- V₅W₅Si₆ [Cm]: DFT-r2SCAN number of 3d electrons per vanadium atom in filled states 4.0, EF-referenced center of mass of the occupied V 3d partial DOS -2.01 eV, number of 5d electrons per tungsten atom in filled states 5.2, EF-referenced center of mass of the occupied W 5d partial DOS -3.28 eV, number of 3p electrons per silicon atom in filled states 2.9, EF-referenced center of mass of the occupied Si 3p partial DOS -4.38 eV
- Cu₃(TeO₃)₂Cl₂ [C2/m]: DFT-HSE06 maximum absolute local magnetic moment on Cu (atomic-sphere integration) 0.74 Bohr magnetons
- LaRh₂In [P4/mmm]: DFT-r2SCAN G-modulus 29.8 GPa, Young's modulus 82.5 GPa, Poisson's ratio 0.39, crystallographic density Dx 9.83 g cm⁻³, bulk modulus 120 GPa, universal anisotropy 1.9
- TiTaRhPt [I-4m2]: DFT-r2SCAN computed band gap with SOC 0.00 eV
- KC₆O₃NH₂Cl₂ [P-1]: DFT-HSE06 computed band gap 2.2 eV
- Am(NO₃)(SO₄)·3H₂O [P2₁/m]: r2SCAN+rVV10 energy above the ground-state hull 0.0 meV atom⁻¹, cohesive energy 4.18 eV atom⁻¹, crystallographic density Dx 4.03 g cm⁻³, SOC-corrected formation energy -1.400 eV atom⁻¹
- Mg14NiAlO16 [Pmmm]: r2SCAN+U ΔHf -2.9 eV atom⁻¹
- Mg2Pd9Sn [P4/mmm]: DFT-r2SCAN optical absorption per unit volume of a small spherical particle in water between 400 and 700 nm 16 μm²/μm³, optical absorption per unit volume of a small spherical particle in water between 700 and 1350 nm 4.8 μm²/μm³